{"compound": "AuCu", "space_group": "Pm-3m", "method": "EAM (force field)", "relative energy E_rel (reference: I41/amd structure) [meV atom⁻¹]": 52.00}